1. monoclinic hafnia (P2₁/c, monoclinic), W_Hf–Hᵢ complex, charge 0, spin 1/2, about C1 symmetry, nucleus: O with 1 W at 2.01 Å, 2 Hf at 2.05 to 2.14 Å and 1 H at 2.18 Å, 2.01 Å from the atom with the most spin: DD-PBE0 on HSE06 geometries isotropic ¹⁷O hyperfine coupling a 2.55 MHz, axial ¹⁷O hyperfine coupling b (A∥ = a + 2b) -7.29 MHz, quadrupole coupling eQVzz/h of ¹⁷O -2.93 MHz, net spin on the atom (in its Voronoi cell) 0.052 electrons